We ran PET-OMAD-S (machine-learned potential) on AlGa5N4P2 (R3) and found that its formation energy per atom is -0.44 eV per atom. We ran SevenNet-0 (machine-learned potential) on Al2CoNbNi2 (Pmma) and found that its formation energy per atom is -0.48 eV per atom. We ran DFT-PBE on FePb4RhTm (Pnma) and found that its formation energy per atom is -0.03 eV per atom. We ran DFT-HSE06 on HfTiNbGe (P4mm) and found that its formation energy per atom is -0.37 eV per atom. We ran DFT-PBEsol on PbTa2O6 (Pmma) and found that its formation energy per atom is -2.55 eV per atom. When AuBr2I3Rb2 (P-1) is calculated with DFT-PBEsol, the formation energy per atom is -1.04 eV per atom. When H8N2S2Sn4 (C2/c) is calculated with r2SCAN+rVV10, the formation energy per atom is 0.20 eV per atom. We ran DFT-HSE06 on B2CSc (Pmma) (remark: doubtful: it includes the strain energy of another functional's geometry) and found that its formation energy per atom is -0.47 eV per atom.